DFT results

1. P21/m ZrS3(001) covered by Pm-3m ScAl3(110): r2SCAN+rVV10 shortest nearest-neighbour distance across the interface 2.20 angstrom, interfacial dipole -1.08 eV
2. Ir on GaP(110): DFT (r2SCAN) interfacial energy 0.625 J m⁻²
3. P4132 Mo3Al2C(100) covered by Im-3m Li(100): r2SCAN+rVV10 work of separation 2.38 J m⁻², shortest nearest-neighbour distance across the interface 2.04 angstrom, V_CPD -1.23 eV
4. Fd-3m Si(100) covered by Ima2 Sr2In2O5(100): r2SCAN+rVV10 with HSE06 band edges E_v(Sr2In2O5) - E_v(Si) -1.25 eV, E_c(Sr2In2O5) - E_c(Si) -0.0700 eV
5. P63/mmc CaIn2P2(0001) covered by C2/m Pt3Si(110): r2SCAN+rVV10 (remark: this method failed a lab check: work of separation) work of separation 2.64 J m⁻²
6. Fm-3m Co(111) on Im-3m W(111): r2SCAN+rVV10 work of separation 5.20 J m⁻², shortest nearest-neighbour distance across the interface 2.60 angstrom, V_CPD 0.698 eV
7. I-42m Zr3GeO8(001) covered by Im-3m Ta(100): r2SCAN+rVV10 shortest nearest-neighbour distance across the interface 2.06 angstrom, interfacial dipole 0.202 eV
8. P63mc ZnO(10-10) contacted by Pm-3n W(100): r2SCAN+rVV10 with HSE06 band edges (remark: this method failed a lab check: a barrier's change between two metals on one substrate) Schottky barrier to the conduction band 0.0699 eV, Schottky barrier to the valence band 2.45 eV; vs measured: W on ZnO: Schottky barrier for electrons = 0.49 eV ((0001) face, UV ozone cleaned, air exposed; ideality factor 3.2, I-V)